Within r2SCAN-D4//ωB97X-D3(BJ), the gas-phase dissociative electron attachment e⁻ + n-C4F9 → C2F5 + C2F4⁻ (parent molecule: nonafluorobutyl radical) (remark: not checked against measurements) is found to have a thermochemical threshold at 0 K of 1.47 eV. the reaction cyclo[CH(SiI)CHCHCHCH]* → cyclo[CH(Si)CHCHCHCH]* + I* on Si-terminated CoSi2(111) was studied in harmonic transition-state theory on optB88-vdW//rev-vdW-DF2 (remark: the same calculation in rev-vdW-DF2 missed its lab check on barriers), where its decadic logarithm of the forward rate coefficient in s⁻¹ at 200 °C equals 10.7, its decadic logarithm of the forward rate coefficient in s⁻¹ at 300 °C equals 11.4, its decadic logarithm of the forward rate coefficient in s⁻¹ at 400 °C equals 11.9 and its common logarithm of the rate constant of the back reaction in s⁻¹ per site, at 300 °C and unit coverages equals 7.8. One H2O molecule in amorphous hydrogenated silicon carbonitride (a-SiCN:H) containing 39 at.% hydrogen (Si36N22C28H54 model) was studied in rev-vdW-DF2 on r2SCAN+rVV10 geometries (remark: not checked against measurements; the glass is a bond-switching model; for the intact gas, which may also react with the glass), where its energy barrier for permeation from the gas phase to the highest saddle point on the most favourable path through the glass, median across 5 simulation cells equals 0.09 eV and its migration barrier from the lowest-energy site to the highest saddle point on the most favorable path through the glass, median across 5 simulation cells equals 0.68 eV. An O atom (bonded to 1 Ga and 3 Zn; 2.90 Å from the defect) at an O vacancy (charge +2; the missing O was bonded to 1 In, 1 Ga and 2 Zn; nearest metals Zn at 1.7 Å, In at 2.3 Å, Ga at 2.5 Å, Zn at 3.1 Å and Zn at 3.3 Å) in amorphous In-Ga-Zn-O (In:Ga:Zn = 1:1:2) was studied in HSE06 on r2SCAN geometries (remark: such values missed their lab check; a learned potential made the glass; includes a lasting rearrangement of the glass), where its oxygen-17 quadrupolar coupling C_Q equals 2.82 MHz. Within PBEsol + Boltzmann transport with a constant mean free path, Li2Ta3N5 (#12) (r2SCAN structure, axes b < c < a) (remark: not checked against measurements) is found to have a relative resistivity change in a transverse magnetic field (orbital effect, averaged over three axes, B times mean free path of 100 T nm) of 2.4 %, a relative resistivity change in a transverse magnetic field (orbital effect, averaged over three axes, B times mean free path of 1000 T nm) of 52 %, a relative resistivity change from orbital motion in a longitudinal magnetic field, averaged over three axes at Bℓ = 100 T nm of 0.69 % and a relative resistivity change from orbital motion in a longitudinal magnetic field, averaged over three axes at Bℓ = 1000 T nm of 14 %. Within RPBE on rescaled r2SCAN geometries, a free-standing 0.43 nm thick (0001) film of WC (P-6m2) (3 atomic layers, both faces W-terminated, 300 K, current along [1-100]) (remark: not checked against measurements; very sensitive to the Fermi level) is found to have a width-normalized ballistic conductance at ΔE_F = -0.2 eV of 2.97 G₀/nm, a width-normalized ballistic conductance at ΔE_F = -0.1 eV of 2.86 G₀/nm, a width-normalized ballistic conductance at ΔE_F = +0.1 eV of 4.45 G₀/nm and a width-normalized ballistic conductance at ΔE_F = +0.2 eV of 6.09 G₀/nm. Within ωB97M(2)//PBE0-D3(BJ), the gas-phase reaction Se(NEtMe)2 + H2O → Se(NEtMe)(OH) + HNEtMe (remark: not checked against measurements) is found to have a molar enthalpy of reaction, Δ_rH_m, at 298 K of 23.8 kJ/mol. Within DD-PBE0, oxygen vacancy in amorphous indium–gallium oxide (In:Ga atomic ratio 1:2) (mean over samples, Fermi level at the conduction band minimum, against ½O2) (remark: a learned potential made the glass; not checked against measurements) is found to have a defect formation energy at the lowest-energy site, q = +2 of 3.20 eV and a defect formation energy at the lowest-energy site, q = 0 of 2.63 eV. Within optB88-vdW//rev-vdW-DF2, the reaction Al(dmap)(CH3)* → Al(dmap)* + CH3* on Al-terminated θ-CuAl2(001) (dmap: 1-dimethylamino-2-propoxide) (remark: this method puts whole depositions too far uphill) is found to have a Δ_rE for separately adsorbed species of 0.32 eV. ZrNi4Zn (#216) (r2SCAN structure) was studied in DFT (PBEsol), where its v_F (Fermi-surface average) equals 2.70 ×10⁵ m/s. Within ωB97M-V//ωB97X-D3(BJ), the gas-phase reaction SiHBr3⁻ → SiBr3⁻ + H (remark: not checked against measurements) is found to have a 0 K dissociation energy of 1.46 eV. In experiments on ZrN (Fm-3m), the formation enthalpy is -87 kcal/mol (298 K). ZrN (#225) was studied in optB86b-vdW on r2SCAN geometries, where its formation enthalpy equals -1.9 eV per atom. PO adsorbed on Al-terminated Al3Ti(110) was studied in r2SCAN+rVV10//rev-vdW-DF2 (remark: the same calculation in rev-vdW-DF2 missed its lab check), where its energy of formation from H2O(g), PH3(g) and H2(g) equals -1.00 eV. A Zn atom (bonded to 4 O; 2.73 Å from the defect) at an O vacancy holding two H (charge 0; as two H on metals; the missing O was bonded to 3 In; nearest metals In at 1.9 Å, In at 2.2 Å, In at 2.3 Å, Zn at 2.9 Å and Zn at 3.2 Å) in amorphous In-Ga-Zn-O (In:Ga:Zn = 4:2:3) was studied in HSE06 on r2SCAN geometries (remark: such values missed their lab check; a learned potential made the glass), where its ⁶⁷Zn quadrupole coupling C_Q (eQV_zz/h) equals -15.8 MHz. Within B2GP-PLYP-D3(BJ)//ωB97X-D3(BJ), the gas-phase dissociative electron attachment e⁻ + B(allyl)Me2 → B(allyl)Me + CH3⁻ (remark: not checked against measurements) is found to have a thermochemical threshold at 0 K of 3.71 eV. the aqueous equilibrium C6H6O7²⁻ ⇌ C6H5O7³⁻ + H⁺ (ligand, in any protonation state: citrate) was studied in r2SCAN-D4/SMD//B3LYP-D4 with 12 explicit outer waters (remark: the method's mean absolute error on like measurements is 2.0 log units), where its pK_a at 25 °C equals 6.2. the fragmentation of adsorbed SiCl2SiCl3 into SiCl3 and SiCl2 adspecies on Si-terminated TiSi2(111), Strukturbericht C54 was studied in r2SCAN+rVV10//rev-vdW-DF2 (remark: not checked against measurements), where its Δ_rE for separately adsorbed species equals -0.19 eV. Within r2SCAN+SOC + Boltzmann transport with a constant mean free path, SrNi2P4 (#70) (r2SCAN structure, axes a < b < c) (remark: not checked against measurements) is found to have a relative resistivity change in a transverse magnetic field (orbital effect, averaged over three axes, B times mean free path of 100 T nm) of 1.9 %, a relative resistivity change in a transverse magnetic field (orbital effect, averaged over three axes, B times mean free path of 1000 T nm) of 56 %, a relative resistivity change from orbital motion in a longitudinal magnetic field, averaged over three axes at Bℓ = 100 T nm of 0.65 % and a relative resistivity change from orbital motion in a longitudinal magnetic field, averaged over three axes at Bℓ = 1000 T nm of 16 %. NbF5 (C2/m) was studied in optB88-vdW//rev-vdW-DF2 (remark: has imaginary modes; on a k-mesh that can miss the band edges), where its computed E_g equals 4.9 eV. [Zr(C2H3O2)2(OH)2(H2O)](aq) (pentagonal bipyramidal, singlet, ligand bound by 4 carboxyl O; ligand, in any protonation state: acetate) was studied in B3LYP-D4/C-PCM with 12 explicit outer waters, where its mean length of the Zr–O bonds to the ligand's carboxyl donors equals 2.301 angstrom, its Zr–O(H) bond length (avg.) equals 1.980 angstrom, its ⟨r(Zr–OH2)⟩ equals 2.270 angstrom, its count of donated hydrogen bonds to outer-sphere water equals 4 and its number of hydrogen bonds accepted from outer-sphere water molecules equals 5. Within r2SCAN on r2SCAN+rVV10 geometries, the reaction Si-Si + NH3 → Si-NH2 + H-Si of one molecule with one Si-Si bond in hydrogenated amorphous silicon (a-Si:H) containing 10% hydrogen (H12Si108 supercell) (at one 2.36 Å bond picked as typical, with the attacked Si bonded to 4 Si, and the leaving Si to 4 Si at angles of 88°, 102° and 111° to the bond) (remark: barely checked against measurements; a learned potential made the glass; other bonds change too; probably about 0.2 eV too low, to judge by coupled cluster on molecules; includes the molecule's move from another atom, where it may react more easily; a higher saddle may lie on the way) is found to have a reaction barrier measured from the molecule's most stable state beside the bond of 2.02 eV. Within optB88-vdW//rev-vdW-DF2, CF on Ir(111) (remark: the same calculation in rev-vdW-DF2 missed its lab check) is found to have an energy of formation from CH4(g), HF(g) and H2(g) of 1.08 eV. Within ωB97M-V/C-PCM//B3LYP-D4, Si–O bond cleavage in Si(OSiH3)F2-OSiH3 (a cluster model of SiO2) by H2F3⁻ in aqueous solution (3 further explicit waters, etchant at 1 mol/L, associative path) (remark: this method missed its lab check; in ωB97M-V/SMD it lies below a neighboring minimum, so is no barrier from that side) is found to have a G_rel of the 3rd TS (H transfer, T = 25 °C, zero at separated reactants) of 11.5 kJ/mol. the gas-phase oxidative addition Ir(acac)(cod) + NH3 → IrH(acac)(NH2)(cod) (acac: acetylacetonate, cod: 1,5-cyclooctadiene) was studied in ωB97X-D3(BJ) (remark: a species has a lower, rearranged form), where its ΔS of reaction at 1 bar and 298 K equals -154.4 J/(mol K) and its reaction zero-point energy change ΔE_ZPE equals 7.0 kJ/mol. Within PBEsol ΔSCF on r2SCAN+rVV10 geometries, a C atom (bonded to 3 H and Al) of intact adsorbed AlMeCl2 on amorphous SiO2 with a surface OH density of 4.1 nm⁻² (coverage 0.69 per nm²) (remark: its lab check passed, but had no case like this; one small patch, and a learned potential made the glass; the surface is metastable, as it has a lower form) is found to have a C 1s core-level binding energy (CLBE, from the surface's pre-adsorption vacuum level, aligned to one measured peak) of 289.13 eV. the gas-phase ion-pair formation e⁻ + Se(tBu)Cl → Se(tBu)⁺ + Cl⁻ + e⁻ was studied in B2GP-PLYP-D3(BJ)//ωB97X-D3(BJ) (remark: not checked against measurements), where its thermochemical threshold at 0 K equals 7.53 eV. Within r2SCAN meta-GGA, substitutional B on the Si site at the (111) extrinsic stacking fault in SiC (#216) (charge -1) is found to have a Bader charge on B at the site closest to the fault plane of 1.75 e, a shortest interatomic distance from B at the site adjacent to the fault plane (closest site) of 1.766 angstrom, a Bader charge of B far from the fault of 1.74 e and a nearest-neighbor distance of B far from the fault of 1.768 angstrom. diffusion of the N self-interstitial along the (11-22) twin boundary in WC-type TaN was studied in RPBE (remark: not checked against measurements), where its migration barrier E_m, [1-100] direction equals 1.59 eV, its migration barrier E_m, [11-2-3] direction equals 0.35 eV, its lowest-direction migration energy relative to bulk equals -2.07 eV and its migration barrier in the easiest direction minus the bulk's, plus the segregation energy equals -6.86 eV. a self-adatom on bcc W(321) (ideal cut) was studied in r2SCAN + transition-state theory with r2SCAN vibrations (remark: this method missed its lab check), where its decimal logarithm of the defect diffusivity in cm²/s for surface migration along [-111] at 300 °C equals -10.9, its log10 of the surface diffusion coefficient for mass transport times layer thickness, δD_s in cm³/s, along [-111] at 100 °C equals -33.8, its log10 of the surface diffusion coefficient for mass transport times layer thickness, δD_s in cm³/s, along [-111] at 300 °C equals -25.4 and its log10 of the surface diffusion coefficient for mass transport times layer thickness, δD_s in cm³/s, along [-111] at 400 °C equals -23.1. the reaction Si(OH)3-OAl(OH)2(H2O) + HF (aqueous Si–O cleavage, Al silicate cluster model) (3 further explicit waters, etchant at 1 mol/L, associative path) was studied in LC-ωPBE-D3(BJ)/SMD//B3LYP-D4 (remark: this method missed its lab check; the metal has fewer neighbors than in many solids, so may react far more easily than its film; the metal may hold too few waters; forms with a further bridge, which can be much lower, were left out), where its Gibbs energy of activation at 25 °C taken as the largest increase from the reactants or any preceding minimum equals 61.8 kJ/mol and its log10 k (Eyring, per bond, k in s⁻¹, 25 °C, 1 M etchant) equals 2.0. Within DFT (PBEsol), the band of the rock of CH3 bonded to C (mixed with the C-C stretch of CH3 bonded to C; N-C stretch of CH3 bonded to N; the 3rd highest in wavenumber of 4 such; one mode per cell) at the reacting site after the step Si-H* + Hf(NEtMe)4 → Si-Hf(NEtMe)3* + HNEtMe on Si(100)-(2×1):H with one H bonded to each Si of every dimer (1.2 nm² cell) (remark: not checked against measurements; the product may have lower forms) is found to have an absolute IR intensity A per cell (E-field perpendicular to the surface) of 0.2 km/mol. Within r2SCAN meta-GGA, tetragonal (P42/nmc) Hf0.5Zr0.5O2 doped with 12.5 at.% Ce (cation basis) (clamped to the polar phase's (111) plane at +2% biaxial strain, in its own lowest orientation, one quasi-random Hf14Zr14Ce4O64 cell) (remark: the same calculation in r2SCAN+rVV10 missed its lab check; the tetragonal cell is distorted, and is tetragonal only on average) is found to have a one third of the trace of the static dielectric tensor at fixed strain of 33.8, a static permittivity normal to the film at fixed strain, with its fourfold axis at about 55° to the film's normal of 31.4, a minimum principal value of the static relative permittivity tensor at fixed strain of 22.3, an intermediate principal component of the static permittivity tensor (clamped) of 36.9 and a maximum principal value of the clamped static dielectric tensor (constant strain) of 42.2.